ZrSi<sub>3</sub>O<sub>8</sub> (No. 115) ((001) biaxial strain, ε = +3%) was studied in r2SCAN meta-GGA, where its electron effective mass m* equals 0.66 m₀.

Within DFT (PBE), Ga<sub>2</sub>B<sub>3</sub>N<sub>3</sub>P<sub>2</sub> (No. 8) (using the Al<sub>2</sub>B<sub>3</sub>N<sub>3</sub>P<sub>2</sub> cell parameters) is found to have an electron effective mass m* of 0.41 m₀.